With r²SCAN molecular dynamics, we obtain for one impact of a neutral 50 eV Ar atom on amorphous SiO₂ with 1.4 free OH groups per nm² (30° off-normal incidence, trajectory 1.65 Å from O 0.6 Å beneath the top and 1.90 Å from Si 1.2 Å beneath the top, 0 K substrate, depths referenced to the uppermost host atom, positive downward, negative above it) (remark: one trajectory, not a mean; a learned potential made the glass) a projectile depth position (t = 26.7 fs) of 0.49 Å, a projectile depth position (t = 31.2 fs) of 0.97 Å, a projectile depth position (t = 53.6 fs) of 3.30 Å, a projectile depth position (t = 60.5 fs) of 3.93 Å, a projectile depth position (t = 96.5 fs) of 5.37 Å and a projectile depth position (t = 240.5 fs) of 2.36 Å.